HSE run on CoNiCu4 (P2/m) (remark: doubtful) finished: alloy formation enthalpy from the P-3m1 parent compounds NiCu2 and CoCu2 = -66.29 meV atom⁻¹